{"formula": "CH3N(CH3)CH2CHNCH3 adsorbed on Al-terminated NiAl(100)", "xc": "rev-vdW-DF2", "remark": "this method missed its lab check on binding energies", "free energy of adsorption with harmonic vibrational contributions at 200 °C and 10 Pa [eV]": -1.82, "free energy of adsorption with harmonic vibrational contributions at 300 °C and 10 Pa [eV]": -1.49, "free energy of adsorption with harmonic vibrational contributions at 400 °C and 10 Pa [eV]": -1.16}
{"formula": "RuCp2 adsorbed on Al/Ru-terminated RuAl(110)", "xc": "rev-vdW-DF2", "remark": "this method missed its lab check on binding energies", "free energy of adsorption with harmonic vibrational contributions at 200 °C and 10 Pa [eV]": 0.35, "free energy of adsorption with harmonic vibrational contributions at 300 °C and 10 Pa [eV]": 0.60, "free energy of adsorption with harmonic vibrational contributions at 400 °C and 10 Pa [eV]": 0.85}
{"formula": "Zr(CH3O)(MeCp)2(CH3) adsorbed on Al-terminated D023-ZrAl3(110)", "xc": "rev-vdW-DF2", "remark": "this method missed its lab check on binding energies", "free energy of adsorption with harmonic vibrational contributions at 200 °C and 10 Pa [eV]": 0.31, "free energy of adsorption with harmonic vibrational contributions at 300 °C and 10 Pa [eV]": 0.63, "free energy of adsorption with harmonic vibrational contributions at 400 °C and 10 Pa [eV]": 0.95}
{"formula": "Al(N(CH3)2)2(iPr-amd) adsorbed on Al/Cu-terminated η2-CuAl(001) (axes b < c < a)", "case": "iPr-amd: N,N'-diisopropylacetamidinate", "xc": "optB88-vdW//rev-vdW-DF2", "remark": "the same calculation in rev-vdW-DF2 missed its lab check on binding energies", "free energy of adsorption with harmonic vibrational contributions at 200 °C and 10 Pa [eV]": -0.92, "free energy of adsorption with harmonic vibrational contributions at 300 °C and 10 Pa [eV]": -0.55, "free energy of adsorption with harmonic vibrational contributions at 400 °C and 10 Pa [eV]": -0.19}
{"formula": "CH3CHO* on Pt(111)", "xc": "rev-vdW-DF2", "remark": "this method missed its lab check on binding energies", "free energy of adsorption with harmonic vibrational contributions at 200 °C and 10 Pa [eV]": 0.78, "free energy of adsorption with harmonic vibrational contributions at 300 °C and 10 Pa [eV]": 1.05, "free energy of adsorption with harmonic vibrational contributions at 400 °C and 10 Pa [eV]": 1.33}
{"formula": "SiBr2I2 on Si-terminated ZrSi2(021) (cell axes c < a < b)", "xc": "rev-vdW-DF2", "remark": "this method missed its lab check on binding energies; some starts fell apart, so it may be short-lived", "free energy of adsorption with harmonic vibrational contributions at 200 °C and 10 Pa [eV]": 0.46, "free energy of adsorption with harmonic vibrational contributions at 300 °C and 10 Pa [eV]": 0.73, "free energy of adsorption with harmonic vibrational contributions at 400 °C and 10 Pa [eV]": 0.99}
{"formula": "SiCl3N(CH3)2 surface species on NiSi(010) with Ni and Si in the outermost layer (axis lengths b < a < c)", "xc": "optB88-vdW//rev-vdW-DF2", "remark": "the same calculation in rev-vdW-DF2 missed its lab check on binding energies", "free energy of adsorption with harmonic vibrational contributions at 200 °C and 10 Pa [eV]": 0.53, "free energy of adsorption with harmonic vibrational contributions at 300 °C and 10 Pa [eV]": 0.80, "free energy of adsorption with harmonic vibrational contributions at 400 °C and 10 Pa [eV]": 1.06}
{"formula": "Mo(C6H6)2 adsorbed on Si-terminated tetragonal MoSi2(112)", "xc": "optB88-vdW//rev-vdW-DF2", "remark": "the same calculation in rev-vdW-DF2 missed its lab check on binding energies", "free energy of adsorption with harmonic vibrational contributions at 200 °C and 10 Pa [eV]": 0.19}
{"formula": "Al(N(CH3)2)2(acac) adsorbed on Al-terminated Ni2Al3(10-11)", "case": "acac: acetylacetonate", "xc": "r²SCAN+rVV10//rev-vdW-DF2", "remark": "the same calculation in rev-vdW-DF2 missed its lab check on binding energies", "free energy of adsorption with harmonic vibrational contributions at 200 °C and 10 Pa [eV]": -2.11, "free energy of adsorption with harmonic vibrational contributions at 300 °C and 10 Pa [eV]": -1.75, "free energy of adsorption with harmonic vibrational contributions at 400 °C and 10 Pa [eV]": -1.39}
{"formula": "Ru(dmpd)2 adsorbed on Ru(10-11)", "case": "dmpd: 2,4-dimethylpentadienyl", "xc": "r²SCAN+rVV10//rev-vdW-DF2", "remark": "the same calculation in rev-vdW-DF2 missed its lab check on binding energies", "free energy of adsorption with harmonic vibrational contributions at 200 °C and 10 Pa [eV]": -1.04, "free energy of adsorption with harmonic vibrational contributions at 300 °C and 10 Pa [eV]": -0.76, "free energy of adsorption with harmonic vibrational contributions at 400 °C and 10 Pa [eV]": -0.48}
{"formula": "BH2F adsorbed on Rh(100)", "xc": "rev-vdW-DF2", "remark": "this method missed its lab check on binding energies; some starts fell apart, so it may be short-lived", "free energy of adsorption with harmonic vibrational contributions at 200 °C and 10 Pa [eV]": 0.82, "free energy of adsorption with harmonic vibrational contributions at 300 °C and 10 Pa [eV]": 0.99, "free energy of adsorption with harmonic vibrational contributions at 400 °C and 10 Pa [eV]": 1.17}
{"formula": "CH3CHCH2 adsorbed on the Si-terminated Mo5Si3(110) surface", "xc": "r²SCAN+rVV10//rev-vdW-DF2", "remark": "the same calculation in rev-vdW-DF2 missed its lab check on binding energies", "free energy of adsorption with harmonic vibrational contributions at 200 °C and 10 Pa [eV]": -0.20, "free energy of adsorption with harmonic vibrational contributions at 300 °C and 10 Pa [eV]": 0.07, "free energy of adsorption with harmonic vibrational contributions at 400 °C and 10 Pa [eV]": 0.34}
{"formula": "CH3OH adsorbed on Al/Cu-terminated θ-CuAl2(101)", "xc": "rev-vdW-DF2", "remark": "this method missed its lab check on binding energies", "free energy of adsorption with harmonic vibrational contributions at 200 °C and 10 Pa [eV]": 0.44, "free energy of adsorption with harmonic vibrational contributions at 300 °C and 10 Pa [eV]": 0.67, "free energy of adsorption with harmonic vibrational contributions at 400 °C and 10 Pa [eV]": 0.90}
{"formula": "atomic F adsorbed on Ir(100)", "xc": "r²SCAN+rVV10//rev-vdW-DF2", "remark": "the same calculation in rev-vdW-DF2 missed its lab check on binding energies", "free energy of adsorption with harmonic vibrational contributions at 200 °C and 10 Pa [eV]": -2.82, "free energy of adsorption with harmonic vibrational contributions at 300 °C and 10 Pa [eV]": -2.61, "free energy of adsorption with harmonic vibrational contributions at 400 °C and 10 Pa [eV]": -2.41}
{"formula": "Hacac adsorbed on Co/Si-terminated CoSi2(110)", "case": "Hacac: acetylacetone (enol)", "xc": "optB88-vdW//rev-vdW-DF2", "remark": "the same calculation in rev-vdW-DF2 missed its lab check on binding energies", "free energy of adsorption with harmonic vibrational contributions at 200 °C and 10 Pa [eV]": -0.08, "free energy of adsorption with harmonic vibrational contributions at 300 °C and 10 Pa [eV]": 0.26, "free energy of adsorption with harmonic vibrational contributions at 400 °C and 10 Pa [eV]": 0.58}
{"formula": "TaH3Cp2 adsorbed on N-terminated ε-TaN(10-11)", "xc": "optB88-vdW//rev-vdW-DF2", "remark": "the same calculation in rev-vdW-DF2 missed its lab check on binding energies; an adsorbate's ring lies on the surface, and has nearly left its metal", "free energy of adsorption with harmonic vibrational contributions at 200 °C and 10 Pa [eV]": -2.22, "free energy of adsorption with harmonic vibrational contributions at 300 °C and 10 Pa [eV]": -1.93, "free energy of adsorption with harmonic vibrational contributions at 400 °C and 10 Pa [eV]": -1.64}